Computed values

InGaZnO<sub>4</sub> (amorphous, low density, 5.53 g/cm³), Zn atom (bonded to 4 O; 2.88 Å from the defect) at interstitial H (charge -1; as a hydroxyl; nearest metals Ga at 2.4 Å, Zn at 2.5 Å, Zn at 2.5 Å, Zn at 2.9 Å and Ga at 3.1 Å) | HSE06 on r2SCAN geometries (remark: such values missed their lab check; a learned potential made the glass; it may ionize in a larger cell; metals trap two of the electrons, and in HSE06 such forms are almost never as stable as charge +1; includes a lasting rearrangement of the glass) | C_Q (e²qQ/h) of ⁶⁷Zn: 25.2 MHz